DFT results

rhombohedral CoCu (R3m, rhombohedral); r²SCAN; ΔEf: 0.08 eV/atom
hexagonal Ti₃Nb₃Ge₂Si (P-62m, hexagonal); MS-B86bl (remark: doubtful: it includes the strain energy of another functional's geometry); ΔEf: -0.64 eV/atom
rhombohedral ScAgTe₂ (R3m, rhombohedral); HSE06; calculated largest gap near EF: 1.010 eV; calculated occupied-unoccupied gap: 1.010 eV
HfPtZn (P21/m); GGA-PBEsol; DOS near EF (about ±0.4 eV): 0.433 states/eV per atom
trigonal Ni₂SeS₃ (P-3m1, trigonal), 2D slab, number of layers: 2; r2SCAN+D3(BJ); DOS near EF (about ±0.2 eV): 0.403 states/eV per atom
monoclinic BaWO₄(001) slab (P2₁/m, monoclinic), d_slab = 7.3 Å; SOGGA (remark: doubtful: the result may owe much to the strain of another method's geometry); IP: 5.82 eV
trigonal KMnSbI₆ (P312, trigonal), neutral antisite antimony on the iodine sublattice, supercell size: 27 atoms; LDA; maximum spin magnetic moment on a single atom: 4.671 μB
tetragonal La₈GeSe₇ (I4/mmm, tetragonal), sulfur dopant on a selenium site (site 2 of 2), substituted fraction x = 1/14; BEEF-vdW (remark: doubtful: it includes the strain energy of another functional's geometry); energy of substitution: -0.40 eV